We ran DFT (r2SCAN) on ordered Hg₀.₂Zn₀.₈S₀.₆Se₀.₄ in Imm2, no. 44 (biaxial ε∥ = +2.4%, (100) plane) and found that its volume is 22.7 Å³/atom. We ran PET-OMat-S (machine-learned potential) on NaCN in R3m and found that its volume is 16.9 Å³/atom. When Mn5Fe2Ni7 in P4/mmm (+2.4% biaxial strain in the (001) plane) is calculated with DFT (PBEsol), the volume is 11.9 Å³/atom. When TiTl₂BeTe₄ in Fmm2, no. 42 is calculated with PET-OMat-S (machine-learned potential), the volume is 31.2 Å³/atom. We ran DFT (PBEsol) on ZnSr₄ in I4/mmm, no. 139 and found that its volume is 41.8 Å³/atom. When V₂Mo₃TiN₆ in P3m1, no. 156 is calculated with vdW-DF2, the volume is 10.2 Å³/atom. When Nb4ZnC2As in P-6m2 is calculated with MACE-MPA-0 (machine-learned potential), the volume is 14.7 Å³/atom. When Co₂TaSc₂ in Cmmm, no. 65 is calculated with DFT (r2SCAN), the volume is 17.1 Å³/atom.